Simulation summary

With r²SCANh, we obtain for Na2Ti3Cl8 (R-3m) a calculated band gap of 2.02 eV.
Calculations on vanadium chromium carbide (VCr<sub>2</sub>C<sub>2</sub>) (No. 63) with r2SCAN meta-GGA yield a calculated band gap of 0.00 eV.